Simulation summary

With DFT-r2SCAN, we obtain for tetragonal lithium metaaluminate (space group I-42d) a magnetic moment per atom of 0.00 Bohr magnetons per atom.
Calculations on tetragonal Hf2TiIr3BiSb2 (space group I-4m2) with DFT-r2SCAN yield a magnetic moment per atom of 0.00 Bohr magnetons per atom.
Calculations on hexagonal NaLiB2C2 (space group P-6m2) with DFT-r2SCAN yield a magnetic moment per atom of 0.00 Bohr magnetons per atom.
With DFT-r2SCAN, we obtain for BaSeO3 (space group R3m) a magnetic moment per atom of 0.00 Bohr magnetons per atom.
With r2SCAN+rVV10, we obtain for orthorhombic KBe4AlAsP3 (space group Imm2) a magnetic moment per atom of 0.00 Bohr magnetons per atom.
Calculations on monoclinic calcium neptunate (space group C2/m) with r2SCAN+U yield a magnetic moment per atom of 0.17 Bohr magnetons per atom.
With DFT-r2SCAN, we obtain for A15 trivanadium silicide (remark: the magnetic order is undecided) a magnetic moment per atom of 0.19 Bohr magnetons per atom.
With DFT-r2SCAN, we obtain for orthorhombic CaAlBS4 (space group Ama2) a magnetic moment per atom of 0.00 Bohr magnetons per atom.
With r2SCAN+rVV10, we obtain for tetragonal K5(O2)Br3 (space group P4/mbm) a magnetic moment per atom of 0.00 Bohr magnetons per atom.
Calculations on zeta-Ta4C3 with DFT-PBEsol yield a magnetic moment per atom of 0.00 Bohr magnetons per atom.
Calculations on tetragonal Li2CuIn2AlTe6 (space group I-42d) with DFT-r2SCAN yield a magnetic moment per atom of 0.00 Bohr magnetons per atom.
Calculations on orthorhombic LuNi2CuZn2 (space group Cmmm) with DFT-r2SCAN yield a magnetic moment per atom of 0.00 Bohr magnetons per atom.